Computed values

Q: What does AM05 give for the Fe_S defect in indium sulfide InS (space group Pnnm, #58) (1 in 16) (remark: doubtful: it includes the strain energy of another functional's geometry)?
A: The substitutional energy is 4.38 eV.

Task: estimate the SevenNet-l3i5 (machine-learned potential) result for the beryllium cadmium telluride BeCd4Te5 (space group Imm2, #44) (remark: without LO-TO splitting).
Answer: top zone-centre optical mode 388 cm-1

Task: estimate the r2SCAN+D3(BJ) result for the (10-10) facet of rhodium palladium arsenide RhPdAs (space group P-62m, #189) (22.3 Å film).
Answer: density of states within about 0.2 eV of the Fermi energy 0.305 states/eV per atom

Q: What does DFT (LDA) give for a 2D slab of MoTaS2Se2 (space group P2/m, #10) (3 layers)?
A: The density of states within about 0.2 eV of the Fermi energy is 0.554 states/eV per atom.

Task: estimate the HSEsol result for the (001) facet of scandium cobalt tin germanide ScCo4Sn2Ge4 (space group I-42m, #121) (12.4 Å film).
Answer: workfunction 4.82 eV

Task: estimate the DFT (r2SCAN) result for the (110) surface of Sc2HfGa (space group P4/mmm) (4.5 Å film).
Answer: workfunction 3.64 eV

Task: estimate the evGW@r2SCAN result for TaCu2LiSeS3 (space group Cm, #8).
Answer: computed energy band gap 3.33 eV

Q: What does optB88-vdW give for a (010)-oriented film of osmium telluride OsTe2 (about 13 Å thick)?
A: The EA is 4.83 eV.